Simulation summary

Q: What does r2SCAN give for Mg2GeO4 [Fd-3m]?
A: The theoretical direct gap Eg,dir is 4.049 eV.
Measurements on Mg2GeO4 (spinel, Fd-3m) find an optical gap of 5.1 eV (film, spectroscopic ellipsometry).

Task: estimate the LDA (VWN) result for Kr [No. 229].
Answer: theoretical direct gap Eg,dir 6.791 eV
Experiment gives Kr (solid, Fm-3m) a band gap of 11.6 eV (single crystal).

Q: What does r2SCAN+D3(BJ) give for CdLiI3 [No. 12] (+1.6% [100] uniaxial strain)?
A: The theoretical direct gap Eg,dir is 3.069 eV.

Q: What does RS-DDH give for MoMg2O5 [No. 63]?
A: The theoretical direct gap Eg,dir is 3.909 eV and the 50th-percentile optical transition energy is 7.282 eV.

Task: estimate the B3LYP result for Ag3KRb2Sb2 [No. 166].
Answer: theoretical direct gap Eg,dir 2.371 eV

Q: What does GW (G0W0 from PBE) give for NaRb2NF6 [No. 225]?
A: The theoretical direct gap Eg,dir is 5.718 eV.

Q: What does PBEsol give for Ta2GaInO8 [No. 8]?
A: The theoretical direct gap Eg,dir is 4.355 eV.

Task: estimate the HSE06 result for LuCuSSe [C2/m].
Answer: theoretical direct gap Eg,dir 2.232 eV

Q: What does TPSS give for Sc3Ga2Al3P8 [Cmm2] (-0.8% biaxial strain in the (001) plane)?
A: The theoretical direct gap Eg,dir is 0.923 eV.

Q: What does r2SCANh give for Al2SnGeO7 [Cm]?
A: The theoretical direct gap Eg,dir is 4.454 eV.

Task: estimate the CAM-B3LYP result for Mg2SiO4 [C2/m].
Answer: theoretical direct gap Eg,dir 9.774 eV and 50th-percentile optical transition energy 18.18 eV
In the lab, Mg2SiO4 (forsterite, Pnma) shows an optical gap of 7.5 eV (single crystal, onset of absorption, possibly excitonic, band gap may be higher, optical transmission).

Q: What does r2SCAN give for RhAuSe2 [No. 194]?
A: The theoretical direct gap Eg,dir is 0.861 eV.

Q: What does r2SCAN+D3(BJ) give for CF4 [Cmc21]?
A: The theoretical direct gap Eg,dir is 10.43 eV.

Q: What does HSE06 give for IrTlS2 [No. 194] (lattice parameters set to CsIrS2 values)?
A: The theoretical direct gap Eg,dir is 1.650 eV, the directionally averaged hole effective mass (harmonic mean) is 0.643 m₀, the isotropic shear modulus μ (Hill approximation) is 23.25 GPa, the E_Hill is 60.71 GPa, the elastic tensor component C11 is 139.8 GPa and the elastic tensor component C12 is 34.52 GPa.

Q: What does MGGAC give for HfV3O6 [R-3]?
A: The theoretical direct gap Eg,dir is 1.550 eV.

Task: estimate the DSH result for HfYNO2 [No. 24].
Answer: theoretical direct gap Eg,dir 4.743 eV

Q: What does GW (G0W0 from PBEsol) give for AlIn5YN7 [No. 160] (+2% isotropic strain within the (0001) plane)?
A: The theoretical direct gap Eg,dir is 1.013 eV.

Task: estimate the rSCAN result for Al4PAs3 [Amm2].
Answer: theoretical direct gap Eg,dir 1.755 eV

Q: What does HSE06 give for Hg3Pb2S4Se [No. 44]?
A: The theoretical direct gap Eg,dir is 1.323 eV.

Task: estimate the HSE06 result for PAs3Te6 [No. 11] (remark: doubtful).
Answer: theoretical direct gap Eg,dir 0.487 eV

Task: estimate the B3LYP result for Al5InAs3P3 [No. 156] (-2.25% [11-20] uniaxial strain).
Answer: theoretical direct gap Eg,dir 2.312 eV

Task: estimate the revPBE0 result for Ge3H12AlN [No. 160].
Answer: theoretical direct gap Eg,dir 6.217 eV

Task: estimate the HSE06 result for LuSr2AsO6 [No. 12] (lattice parameters set to Sr2LuSbO6 values).
Answer: theoretical direct gap Eg,dir 4.468 eV

Task: estimate the DD-r2SCANH result for Cl [No. 14].
Answer: theoretical direct gap Eg,dir 4.282 eV